Calculated properties

Task: estimate the rVV10 result for orthorhombic VO₂At in Cmcm, No. 63.
Answer: density 5.967 g/cm³, mean distance to the nearest neighbour 2.167 Å, lattice constant a 3.224 Å, lattice constant b 26.13 Å, lattice constant c 3.870 Å and mean distance from the V site to its 5 nearest neighbours 1.880 Å